GeSb2Se4 in R3m | rev-vdW-DF2 (remark: doubtful: the gap is so narrow that the bands may be inverted) | hole effective mass m$_{h}$* harmonically averaged over directions 0.174 mₑ
NaLiTaNbO$_{6}$ in R3 | GGA-PBEsol | hole effective mass m$_{h}$* harmonically averaged over directions 2.677 mₑ | enthalpy of mixing ΔH$_{mix}$ from the R3 end members NaLiTa$_{2}$O$_{6}$ and NaLiNb$_{2}$O$_{6}$ 1.401 meV atom⁻¹